Computed values

* TaRh4Zn3 (P4/mmm): r2SCAN meta-GGA states at the Fermi level 0.20 per eV per atom